Calculated properties

Calculations on the gas-phase protolysis Ni(CH2CHCH2)Cp + HBr → NiCpBr + CH3CHCH2 with ωB97X-D3(BJ) yield a Ni-Br distance (new bond in the first product) of 2.23 Å, a Ni-Br Mayer bond order (new bond in the first product) of 1.03, a Hirshfeld charge on the Ni in the first product of 0.23 e, a H-C distance (new bond in the second product) of 1.10 Å and a H-C Mayer bond order (new bond in the second product) of 0.96.